DFT results

At the ωB97M-V//ωB97X-D3(BJ) level, the gas-phase dissociative ionization e⁻ + TiF4(AsH3) → TiF4⁺ + AsH3 + 2 e⁻ (remark: not checked against measurements) shows a thermochemical reaction threshold ΔE(0 K) of 14.49 eV.